| Compound | Case | Functional | Remark | Sn Bader charge [e] | Total Bader charge of the ligands [e] | Outward shift of the Sn atom [Å] | Shortest surface bond of the Sn atom [Å] | Number of surface bonds retained by the Sn atom |
|---|---|---|---|---|---|---|---|---|
| clean SnO2(110) (rutile) | top Sn atom (originally bonded to 5 O) carrying 3 HCOO (the surface has 3 H on its O atoms), 1.29 nm² surface cell | r2SCAN+rVV10 | a state may be metastable; sensitive to the slab's thickness | 2.59 | -1.98 | 1.18 | 2.12 | 4 |